{"formula": "aluminum nitride (AlN)", "case": "vacancy–O defect pair (Va(Al)–O(N)), charge +1, spin 3/2, about Cs symmetry, nucleus: Al with 4 N at 1.87 to 1.89 Å, 1.89 Å from the atom with the most spin, mean of 2 alike", "xc": "r2SCAN on HSE06 geometries", "remark": "a state with opposed spins is lower; the ground state is unsure; the isotropic part lacks core polarization", "isotropic ²⁷Al hyperfine coupling a [MHz]": -9.92, "axial ²⁷Al hyperfine coupling b (A∥ = a + 2b) [MHz]": 0.22}
{"formula": "iPrOH adsorbed on bare Si(100), with buckled dimers (p(2×2))", "case": "molecularly adsorbed at 0.85 per nm²", "xc": "r2SCAN+rVV10", "net Bader charge on the adsorbate [e]": -0.07, "vacuum level shift on adsorption [eV]": -1.01}
{"formula": "the gas-phase reaction BH3 + HF → BH2F + H2", "xc": "CCSD(T)//PBE0-D3(BJ)", "remark": "not checked against measurements; the barrier from the reactants' complex may be much higher", "activation enthalpy at 298 K (one step, from separated reactants) [kJ/mol]": 46.3}
{"formula": "am-Al2O3 with a surface F concentration of 7.2 at./nm²", "case": "Cl atom (bonded to B) of intact adsorbed BCl3, θ = 0.90 nm⁻²", "xc": "PBEsol ΔSCF on r2SCAN+rVV10 geometries", "remark": "not checked against measurements; one small patch, and a learned potential made the glass; the surface is metastable, as it has a lower form; partly dissociated, with a bond stretched by over 18%; at best metastable, as a reacted form is lower; a bond of the surface opens", "core-level Cl 2p3/2 binding-energy shift (relative to Cl bonded to B in gaseous BCl3) [eV]": -1.31}
{"formula": "α-quartz silica", "case": "H–Ga defect pair (H(i)–Ga(Si)), charge -1, spin 1/2, about C1 symmetry, nucleus: O with 1 Si at 1.58 Å and 1 Ga at 1.84 Å, 1.84 Å from the atom with the most spin", "xc": "r2SCAN on HSE06 geometries", "remark": "this charge is never the stable one", "quadrupole coupling eQVzz/h of ¹⁷O [MHz]": -3.42, "net spin on the atom (in its Voronoi cell) [electrons]": 0.083}
{"formula": "loss of a C atom from COH* to the Si-terminated Mo5Si3(110) surface, leaving OH* + C*", "xc": "rev-vdW-DF2", "C-O distance in the transition state (breaking bond) [Å]": 1.87, "magnitude of the transition state's imaginary frequency (rigid slab) [cm-1]": 343, "net Bader charge on the adsorbate in the transition state [e]": -1.31, "zero-point correction to the forward barrier [eV]": -0.06}
{"formula": "amorphous Si3N4, surface groups: 4.3 NH2/nm² + 4.3 NH/nm²", "case": "reaction N-H* + MoCl5 → N-MoCl4* + HCl at a full inhibitor layer of benzoic acid (bound by PhCOOH + NH2* → C7H5O2* + NH3; 4.3 per nm²), lateral cell area: 1.16 nm²", "xc": "optB88-vdW//r2SCAN+rVV10", "remark": "not checked against measurements; a higher saddle may lie on the way; an unconfirmed saddle; its edge-sharing tetrahedra may be unusually reactive; one patch of a glass that a learned potential made; the slab has a lower form", "transition-state energy (relative to the separated reactants) [eV]": 1.79, "activation barrier (from the adsorbed state) [eV]": 2.62, "shift of the transition-state energy by the inhibitor (inhibited less uninhibited surface, each at its best site) [eV]": 2.81}
{"formula": "gas-phase reaction Al(iPr-amd)(CH3)2 → Al(CH3CH(CH3)NC(CH3)NCHCH3)(CH3)2 + CH3", "case": "iPr-amd: N,N'-diisopropylacetamidinate", "xc": "PBE0-D3(BJ)", "remark": "not checked against measurements", "reaction enthalpy at 298 K [kJ/mol]": 307.3, "reaction entropy at 298 K and 1 bar [J/(mol K)]": 184}
{"formula": "free-standing pristine h-BN monolayer with one Hf adatom", "xc": "rev-vdW-DF2 on r2SCAN+rVV10 geometries", "remark": "the same calculation in r2SCAN+rVV10 missed its lab check", "binding energy (at its deepest site, against the free atom, positive if bound) [eV]": 0.77, "energy relative to the free atom (at the transition state for passing through) [eV]": 2.82}
{"formula": "neutral loss of OAc on electron ionization of gaseous Ni(OAc)2 (products: Ni(OAc)⁺ + OAc + 2 e⁻)", "xc": "B2GP-PLYP-D3(BJ)//ωB97X-D3(BJ)", "remark": "not checked against measurements; a ground state's spin is unsure", "thermochemical threshold energy at 0 K [eV]": 12.14}
{"formula": "F dopant at the O site of amorphous In-Zn-O with cation ratio In:Zn = 2:1", "case": "site-averaged, EF at the CBM, relative to ½F2 and ½O2", "xc": "r2SCAN meta-GGA", "remark": "a learned potential made the glass; not checked against measurements; only 8 of 16 sites gave a value; the sites that gave a value needn't be typical; some sites trap no further electrons; some of its traps are shallow in r2SCAN, and may ionise in a larger cell", "formation energy (charge -1) [eV]": 0.78}
{"formula": "clean Cu(111)", "case": "reaction [C5H4N]* + HfI4 → I* + [C5H4N]HfI3* at a full inhibitor layer of pyridine (bound by pyridine → C5H4N* + ½ H2; 4.7 per nm²), 1.48 nm² surface unit cell, gas-phase pressure of 10 Pa", "xc": "transition-state theory on rev-vdW-DF2//r2SCAN+rVV10", "remark": "not checked against measurements; a higher saddle may lie on the way; a surface atom is drawn up, over an unknown barrier; from a constrained structure, not a true saddle; the product can fall back, so it assumes a further step that takes 1 s; with estimated vibrations", "log10 of the net rate per site in s⁻¹, ignoring competing reactions (150 °C)": -28.1, "log10 of the net rate per site in s⁻¹, ignoring competing reactions (250 °C)": -23.6, "log10 of the net rate per site in s⁻¹, ignoring competing reactions (350 °C)": -21.9}
{"formula": "the gas-phase ion-pair formation e⁻ + Zn(OH)2 → Zn(OH)⁺ + OH⁻ + e⁻", "xc": "CCSD(T)//ωB97X-D3(BJ)", "remark": "not checked against measurements", "thermochemical threshold energy at 0 K [eV]": 11.17}
{"formula": "amorphous InGaZnO4 with 6.9 OH per nm²", "case": "surface In atom (bonded to 4 O, and to F of the adsorbate; 1.4 Å below the adsorbate-free surface's top heavy atom) beside intact adsorbed SiF4, coverage 0.86 per nm²", "xc": "r2SCAN ΔSCF on r2SCAN+rVV10 geometries", "remark": "its lab check passed, but had no case like this; one small patch, and a learned potential made the glass; the surface is metastable, as it has a lower form; its calibration, in a metal, may not carry over; a bond of the surface opens", "core-level In 3d5/2 binding energy (from the vacuum level of the adsorbate-free surface, calibrated to one measured line) [eV]": 450.09}
{"formula": "the aqueous cleavage of the Ge-Te bond of GeH2(OH)-TeGeH3 (a cluster model of GeTe) by water", "case": "3 further explicit waters, in pure water, direct path with no adduct", "xc": "ωB97M-V/SMD//B3LYP-D4", "remark": "this method missed its lab check", "gas-phase electronic part of the Gibbs energy barrier at 25 °C [kJ/mol]": 41.2, "continuum solvation part of the Gibbs energy barrier at 25 °C [kJ/mol]": -20.4, "zero-point part of the Gibbs energy barrier at 25 °C [kJ/mol]": 1.1, "thermal enthalpy part of the Gibbs energy barrier at 25 °C [kJ/mol]": -1.7, "entropic (-TΔS) part of the Gibbs energy barrier at 25 °C [kJ/mol]": 47.5}
{"formula": "regular O atom near the interface of amorphous Al2O3 on β-Ga2O3(-201)", "case": "5.4 Å into the amorphous Al2O3 from interface 2, total charge +1, reaction: O-H → H on another O, sought towards the channel's middle", "xc": "r2SCAN meta-GGA", "remark": "one path at one site in one model; the reactants have a lower arrangement; the products have a lower arrangement; not checked against measurements", "reaction energy (final less initial state) [eV]": 0.36}
{"formula": "ruthenium aluminide (RuAl)", "sg": "Pm-3m, #221", "case": "unsupported 3.13-nm-thick nanosheet with (100) faces, made, 21 atomic planes, top and bottom surfaces terminated by aluminum", "xc": "PBEsol on rescaled r2SCAN geometries", "remark": "not checked against measurements", "excess energy over the bulk crystal (0 K, surplus atoms referred to Al metal) [eV/atom]": 0.043, "excess energy per nominal surface area (0 K, surplus atoms referred to Al metal) [J/m²]": 0.82}
{"formula": "reactant complex (RC) of the protolysis MoO2Cl2(g) + H2O2(g) → MoO2(OOH)Cl(g) + HCl(g)", "case": "in the singlet electronic state", "xc": "PW6B95-D3(BJ)//ωB97X-D3(BJ)", "remark": "not checked against measurements", "enthalpy at 298 K relative to the separated reactants [kJ/mol]": -32.7}
{"formula": "Si(001)-(2×1):Cl", "case": "reaction GeCl2(g) + Cl* → GeCl3* (insertion in a surface bond) at a surface Ge atom next to Si, periodic cell with a 2.36 nm² cross section", "xc": "HSE06-D3(BJ)//r2SCAN+rVV10 with a ωB97M-V cluster correction", "remark": "not checked against measurements", "activation barrier (from the adsorbed state) [eV]": 0.86, "transition-state energy (relative to the separated reactants) [eV]": 0.44, "reverse barrier [eV]": 1.08, "overall barrier (largest rise from any state to a later one) [eV]": 0.86}
{"formula": "amorphous oxide of In and Ga in the atomic ratio 2:1", "case": "In atom (with a share of the trapped electrons; neighbours O at 2.08, 2.12 and 2.22 Å; nearest metal In at 2.79 Å; 1.71 Å from the defect) at an O vacancy (charge 0; the missing O was bonded to 3 In and 1 Ga; nearest metals In at 1.7 Å, In at 2.0 Å, Ga at 2.2 Å, In at 2.7 Å and Ga at 3.3 Å)", "xc": "r2SCAN meta-GGA", "remark": "a learned potential made the glass; includes a lasting rearrangement of the glass", "gain of s electrons in the atom's sphere (relative to the same atom without the defect)": 0.17}
{"formula": "amorphous phase of In-Ga-Zn-O with 5:1:3 cation stoichiometry", "case": "In atom (with a share of the trapped electrons; neighbours O at 2.12, 2.27, 2.29, 2.34 and 2.36 Å; nearest metal Zn at 2.84 Å; 2.01 Å from the defect) at an O vacancy (charge 0; the missing O was bonded to 3 In; nearest metals In at 2.0 Å, Zn at 2.2 Å, In at 2.4 Å, In at 2.5 Å and In at 2.9 Å)", "xc": "LAK on r2SCAN geometries", "remark": "such values missed their lab check, which had only other elements; a learned potential made the glass; the structure isn't a minimum in HSE06; it may ionize in a larger cell", "quadrupole coupling C_Q of ¹¹⁵In [MHz]": -186, "field-gradient asymmetry η": 0.71}
{"formula": "the reaction CNH* → CN* + H* on Si-terminated PtSi(011) (axes b < a < c)", "xc": "optB88-vdW//rev-vdW-DF2", "remark": "not checked against measurements", "reaction energy (each species adsorbed separately) [eV]": -1.13}
{"formula": "Mn at the symmetric (10-13)[1-210] tilt GB in Ru (hcp)", "case": "sitting substitutionally on Ru positions, solute excess counted as 4.5 solute atoms per nm²", "xc": "r2SCAN + Landauer transport", "remark": "this method missed its lab check on pure metals' clean boundaries; the functionals differ widely on the added resistance; what a magnetic solute adds depends strongly on the functional; may not be converged", "specific resistance added to the clean boundary's [fΩ m²]": 0.174, "specific resistance [fΩ m²]": 0.492, "mean electron reflection probability [%]": 46.4, "Landauer conductance per area [×10¹⁵ S/m²]": 0.9428}
{"formula": "amorphous phase of In-Ga-Zn-O with 2:1:3 cation stoichiometry", "case": "Zn atom (bonded to 4 O; 2.81 Å from the defect) at interstitial H (charge -1; as a hydroxyl; nearest metals Zn at 2.4 Å, Zn at 2.6 Å, In at 2.7 Å, In at 2.7 Å and Zn at 2.8 Å)", "xc": "LAK on r2SCAN geometries", "remark": "such values missed their lab check; a learned potential made the glass; it may ionize in a larger cell; metals trap two of the electrons, and in HSE06 such forms are almost never as stable as charge +1; includes a lasting rearrangement of the glass; the sign means little, as η is near 1", "quadrupole coupling C_Q of ⁶⁷Zn [MHz]": -17.5}